First-principles data

1. the gas-phase dissociation SnCl4(py)⁻ → SnCl3(py) + Cl⁻, py: pyridine: ωB97M-V//ωB97X-D3(BJ) (remark: not checked against measurements) dissociation energy D_0 1.86 eV
2. splitting of a free, rearranged MoO2H⁺ ion into neutral MoO2 and a singly charged hydrogen cation: ωB97M-V//ωB97X-D3(BJ) (remark: not checked against measurements; unsure, as CCSD(T) disagrees) dissociation energy D_0 8.68 eV
3. gas-phase dissociation MgEt(OH)⁺ → Mg(OH) + C2H5⁺: ωB97M-V//ωB97X-D3(BJ) (remark: not checked against measurements) dissociation energy D_0 2.21 eV
4. gas-phase dissociation Ta(NtBu)(NEt2)⁻ → Ta(NtBu)⁻ + NEt2: ωB97M-V//ωB97X-D3(BJ) (remark: not checked against measurements) dissociation energy D_0 3.95 eV
5. unimolecular decomposition of the free MoClBr3 cation to Cl + MoBr3⁺: ωB97M-V//ωB97X-D3(BJ) (remark: not checked against measurements) dissociation energy D_0 3.47 eV
6. gas-phase dissociation SnCl2(thf)⁺ → SnCl(thf) + Cl⁺, thf: tetrahydrofuran: ωB97M-V//ωB97X-D3(BJ) (remark: not checked against measurements) dissociation energy D_0 8.59 eV
7. gas-phase dissociation SiHMeCl⁺ → SiHCl + CH3⁺: ωB97M-V//ωB97X-D3(BJ) (remark: not checked against measurements) dissociation energy D_0 4.98 eV
8. gas-phase dissociation MeSO3H⁻ (in loosely held pieces) → CH3SO2⁻ + OH, parent molecule: methanesulfonic acid: ωB97M-V//ωB97X-D3(BJ) (remark: not checked against measurements) dissociation energy D_0 1.40 eV
9. gas-phase dissociation Si(NsBu2)⁺ → Si + NsBu2⁺ (rearranged): ωB97M-V//ωB97X-D3(BJ) (remark: not checked against measurements) dissociation energy D_0 2.73 eV
10. gas-phase dissociation InH2(OEt)⁻ → InH(OEt) + H⁻: ωB97M-V//ωB97X-D3(BJ) (remark: not checked against measurements) dissociation energy D_0 2.92 eV
11. unimolecular gas-phase decomposition of the rearranged SiClI3 monocation to SiI3⁺ + Cl: ωB97M-V//ωB97X-D3(BJ) (remark: not checked against measurements) dissociation energy D_0 2.28 eV
12. gas-phase dissociation MgH(NHMe)⁻ → MgH + NHMe⁻: ωB97M-V//ωB97X-D3(BJ) (remark: not checked against measurements) dissociation energy D_0 2.93 eV
13. the gas-phase dissociation Si(CF3)4⁻ → Si(CF3)3 + CF3⁻: ωB97M-V//ωB97X-D3(BJ) (remark: not checked against measurements) dissociation energy D_0 3.16 eV
14. unimolecular decomposition of the free CrO2Cl(NH2) cation to Cl + CrO2(NH2)⁺: ωB97M-V//ωB97X-D3(BJ) (remark: not checked against measurements; the double hybrid and the other functionals disagree) dissociation energy D_0 2.30 eV
15. the gas-phase dissociation ZnCl2(SMe2)⁻ → ZnCl(SMe2)⁻ (as loosely held pieces) + Cl: ωB97M-V//ωB97X-D3(BJ) (remark: not checked against measurements) dissociation energy D_0 3.32 eV
16. the gas-phase dissociation Rh(OAc)⁺ → Rh⁺ + OAc: ωB97M-V//ωB97X-D3(BJ) (remark: not checked against measurements; an atom's spin-orbit lowering may be too small) dissociation energy D_0 3.06 eV
17. gas-phase dissociation Rh(MeCp)(CO)⁻ → Rh(CO)⁻ + MeCp: ωB97M-V//ωB97X-D3(BJ) (remark: not checked against measurements) dissociation energy D_0 3.34 eV
18. gas-phase dissociation Nb(NtBu)(NEt2)⁻ → Nb(NtBu) + NEt2⁻: ωB97M-V//ωB97X-D3(BJ) (remark: not checked against measurements; a ground state's spin is unsure; spin-contaminated) dissociation energy D_0 3.45 eV
19. loss of neutral Cr from gas-phase Cr(PF3)⁺ to give PF3⁺: ωB97M-V//ωB97X-D3(BJ) (remark: not checked against measurements) dissociation energy D_0 5.45 eV
20. bond cleavage in isolated AsH2(OH)⁻ giving AsH2 + OH⁻: ωB97M-V//ωB97X-D3(BJ) (remark: not checked against measurements; more diffuse functions might bind the anion more; the ion is at best metastable) dissociation energy D_0 1.09 eV
21. breakup of the free negative ion SiHBrI⁻ into SiHI⁻ and Br fragments: ωB97M-V//ωB97X-D3(BJ) (remark: not checked against measurements) dissociation energy D_0 3.84 eV
22. the gas-phase dissociation Pd(allyl)H⁻ → PdH + allyl⁻: ωB97M-V//ωB97X-D3(BJ) (remark: not checked against measurements) dissociation energy D_0 2.39 eV
23. the gas-phase dissociation AlH3(OMe2)⁻ (in loosely held pieces) → AlH3⁻ + Me2O: ωB97M-V//ωB97X-D3(BJ) (remark: not checked against measurements; the ion is at best metastable; a dipole-bound anion wouldn't show in this basis) dissociation energy D_0 0.19 eV
24. the gas-phase dissociation Re(OH)2⁻ → Re(OH)⁻ + OH: ωB97M-V//ωB97X-D3(BJ) (remark: not checked against measurements; includes a large, rough spin-orbit shift) dissociation energy D_0 4.74 eV